crystal	symmetry	case	functional	remark	result
VZnCd2In3	C2/m	-	HSE06	-	density of states within about 0.2 eV of the Fermi energy 0.302 states/eV per atom
Ag2CoNiAl4	P4mm	-	r²SCAN	-	density of states within about 0.2 eV of the Fermi energy 0.262 states/eV per atom; spin polarisation of the electronic states near the Fermi level 8.78 %; Hill-averaged shear modulus GH 58.17 GPa; Young's modulus (Voigt–Reuss–Hill average) 152.2 GPa; elastic stiffness constant C11 212.7 GPa; elastic stiffness constant C12 89.62 GPa
FeIr2Rh	I-4m2	-	vdW-DF-cx	-	density of states within about 0.2 eV of the Fermi energy 1.060 states/eV per atom; average electron speed at the Fermi level 3.584 10⁵ m/s; spin polarisation of the electronic states near the Fermi level 4.18 %; maximum local spin moment 2.479 Bohr magnetons
Mn2PdNi6	C2/m	-	PBEsol	-	density of states within about 0.2 eV of the Fermi energy 1.447 states/eV per atom; spin polarisation of the electronic states near the Fermi level -10.33 %; maximum local spin moment 3.172 Bohr magnetons
Mg2CoSn	P63/mmc	-0.5% biaxial strain in the (0001) plane	HSE06	-	density of states within about 0.2 eV of the Fermi energy 0.326 states/eV per atom
PdPt2Sb2	R-3m	+2% uniaxial strain along [11-20], other dimensions held	PBEsol	-	density of states within about 0.2 eV of the Fermi energy 0.376 states/eV per atom; ΔE vs. the undeformed cell 4.274 meV atom⁻¹; uniaxial stress (tension positive) 3.410 GPa
Nb5Ge	P-62m	-	PBEsol	-	density of states within about 0.2 eV of the Fermi energy 0.916 states/eV per atom
In2GeO2	I4/mmm	-	r²SCAN	-	density of states within about 0.2 eV of the Fermi energy 0.457 states/eV per atom
Cu2Ni3Sn2	C2/m	at 9 GPa	r²SCAN	-	density of states within about 0.2 eV of the Fermi energy 0.519 states/eV per atom
Ba3N2 (tribarium dinitride)	P-3m1	-	LDA	-	density of states within about 0.2 eV of the Fermi energy 0.654 states/eV per atom
Y2NiCd	P21/m	-	r²SCAN	-	density of states within about 0.2 eV of the Fermi energy 0.750 states/eV per atom
Ni3Sn	P63/mmc	-	HSE06	-	density of states within about 0.2 eV of the Fermi energy 0.336 states/eV per atom
Lu2PBi	P4/nmm	-	r²SCAN+SOC	-	density of states within about 0.2 eV of the Fermi energy 0.150 states/eV per atom
RhIrAl	Fmmm	-	PBEsol	-	density of states within about 0.2 eV of the Fermi energy 0.583 states/eV per atom
Ti2AlN	P63/mmc	-1.6% uniaxial strain along [0001]	BEEF-vdW	-	density of states within about 0.2 eV of the Fermi energy 0.472 states/eV per atom
Zn2InSb2	I4/mmm	-	r²SCAN	-	density of states within about 0.2 eV of the Fermi energy 0.304 states/eV per atom; energy relative to the P-3m1 phase 72.77 meV atom⁻¹
Hf4Fe3Zn	P4/mmm	-	r²SCAN+rVV10	doubtful	density of states within about 0.2 eV of the Fermi energy 0.299 states/eV per atom
delta-Ni5Ga3	-	-	PBEsol	-	density of states within about 0.2 eV of the Fermi energy 0.480 states/eV per atom
Ti2Fe2RhNiAl2	P-4m2	-	r²SCAN	doubtful	density of states within about 0.2 eV of the Fermi energy 0.430 states/eV per atom
PdGe2	C2/m	-	r²SCAN	-	density of states within about 0.2 eV of the Fermi energy 0.336 states/eV per atom
V2Si	I4/mcm	-	r²SCAN	-	density of states within about 0.2 eV of the Fermi energy 1.017 states/eV per atom
GeSi8C	R3m	-	MS-PBEl	-	density of states within about 0.2 eV of the Fermi energy 0.029 states/eV per atom
WVTe4	Cmm2	-	vdW-DF	-	density of states within about 0.2 eV of the Fermi energy 0.645 states/eV per atom
V2PdCu	P4/mmm	-	MS1	-	density of states within about 0.2 eV of the Fermi energy 0.789 states/eV per atom; average electron speed at the Fermi level 3.390 10⁵ m/s
Ta7Ni	I4/mmm	-	r²SCAN	-	density of states within about 0.2 eV of the Fermi energy 0.707 states/eV per atom
TaPd8	I4/mmm	-	r²SCAN	-	density of states within about 0.2 eV of the Fermi energy 0.697 states/eV per atom
TaIr2	Fd-3m	-	LDA (VWN)	-	density of states within about 0.2 eV of the Fermi energy 1.197 states/eV per atom
Ti4FeAl2O	P-3m1	-	HSE06	-	density of states within about 0.2 eV of the Fermi energy 0.370 states/eV per atom
Fe6In2N	P4/mmm	-	HLE17	-	density of states within about 0.2 eV of the Fermi energy 0.646 states/eV per atom; spin polarisation of the electronic states near the Fermi level -64.79 %; maximum local spin moment 2.672 Bohr magnetons
Ba2Au4Zn3Ga	P-4m2	+4.5% biaxial strain in the (001) plane	WC	-	density of states within about 0.2 eV of the Fermi energy 0.383 states/eV per atom
Rh7Tl	Fm-3m	-	r²SCAN+SOC	-	density of states within about 0.2 eV of the Fermi energy 1.085 states/eV per atom
CuZr	Cmcm	-	r²SCAN	-	density of states within about 0.2 eV of the Fermi energy 0.894 states/eV per atom; average electron speed at the Fermi level 2.476 10⁵ m/s